Q: What does r2SCAN with HSE06's opening give for the amorphous SiO2/largely crystalline HfO2 stack with an Ti–Yb oxide layer, 75% Ti and 25% Yb (remark: a learned potential made the glass; 4f levels left out)?
A: The calculated slab bandgap is 4.110 eV.

Task: estimate the r2SCAN+rVV10 result for P4mm PbTiO3(100) on Pnma Sn2S3(101).
Answer: W_sep 0.28 J/m^2, shortest film–substrate distance 2.19 Å and interface dipole potential -1.27 eV

Q: What does r2SCAN+rVV10 give for monoclinic Pd5B2(100) on top of cubic PbF2(111)?
A: The shortest film–substrate distance is 2.26 Å and the interface dipole potential is 0.30 eV.

Task: estimate the r2SCAN+rVV10 result for Cmcm NbB(001) on Ia-3 Dy2O3(110).
Answer: shortest film–substrate distance 1.99 Å and interface dipole potential 1.51 eV